DFT results

Compound & Case & Functional & Remark & ΔE_seg (reference: same defect in bulk MoSi₂, negative = segregation favored) [eV] \\
\hline
diffusion of the Si vacancy along the coincidence interface of tetragonal MoSi2(110) with Ru(0001) & 7:19 surface unit cells, twist angle 4.2°, in-plane strain in Ru of 1.6% and 1.3% & RPBE & the same calculation in r2SCAN missed its lab check; an idealized interface & -0.71 \\
diffusion of the pair of substitutional As and a vacancy on Si sites along the coincidence interface of tetragonal MoSi2(110) with Ta-terminated WC-type TaN(0001) & periodic interface cell with 4:9 surface cells, 0.1° between the lattices, TaN strain 2.8% × 2.5% & RPBE & the same calculation in r2SCAN missed its lab check; an idealized interface & -1.22 \\
diffusion of the pair of substitutional As and a vacancy on Si sites along the (112)[1-10] symmetric tilt grain boundary in C11b MoSi2 & - & RPBE & not checked against measurements & -1.77 \\